First-principles data

According to HSE06 on r2SCAN geometries, niobium-doped SnO2 (space group P42/mnm) with 4.17% of the tin substituted (1.1×10²¹ dopant atoms/cm³) (periodic dopants in charge state q = 0, undoped lattice parameters from r2SCAN, w/o SOC) (remark: not checked against measurements) has a band centre of the majority-spin Nb d states in the conduction band above the VBM of 5.71 eV, a bottom of the majority-spin niobium d band within the conduction band above the valence-band edge of 5.49 eV, an upper edge of the majority-spin Nb d band in the conduction band, above the VBM of 5.86 eV, a majority-channel occupation of the conduction-band Nb d level of 0.0 % and a Nb site-projected fraction of the majority-channel Nb d-like CB states of 72 %.